{"compound": "tetragonal BaTiO3", "space_group": "P4mm", "system": "interstitial Mo", "method": "HSE06", "remark": "the perfect host is probably unstable at 0 K; a lower state may be missing; less sure for a partly filled d or f shell; the host's gap is unsure; this method missed its lab check", "transition level above valence band (+2/+1) [eV]": 2.94, "transition level below conduction band (+2/+1) [eV]": 0.42, "transition level above valence band (+1/0) [eV]": 3.27, "transition level below conduction band (+1/0) [eV]": 0.10}
{"compound": "Ti adsorbed on free-standing single-layer 2H-MoSe2", "method": "r2SCAN+rVV10 + SOC", "remark": "such values missed their lab check", "transition level above valence band (+2/+1) [eV]": -0.11, "transition level below conduction band (+2/+1) [eV]": 1.58, "transition level relative to the vacuum level (+2/+1) [eV]": -5.59, "transition level above valence band (+1/0) [eV]": -0.08, "transition level below conduction band (+1/0) [eV]": 1.54, "transition level relative to the vacuum level (+1/0) [eV]": -5.56}
{"compound": "In adsorbed on free-standing single-layer 2H-MoS2", "method": "rev-vdW-DF2", "remark": "depends on the cell's size; a carrier spreads over the cell; such values missed their lab check", "transition level above valence band (+1/0) [eV]": 1.33, "transition level below conduction band (+1/0) [eV]": 0.40, "transition level relative to the vacuum level (+1/0) [eV]": -4.83}
{"compound": "O on an inner site of N in free-standing monolayer MoSi2N4", "method": "HSE06", "remark": "a shallow level, mostly set by the cell's size; depends on the cell's size; such values missed their lab check", "transition level above valence band (+1/0) [eV]": 1.78, "transition level below conduction band (+1/0) [eV]": 0.50, "transition level relative to the vacuum level (+1/0) [eV]": -4.01}